With DFT-r2SCAN, we obtain for Ni4Sn4Y3 (Immm) a distance between the nearest nickel and tin atoms of 2.44 Å and a distance between the nearest yttrium and nickel atoms of 3.08 Å.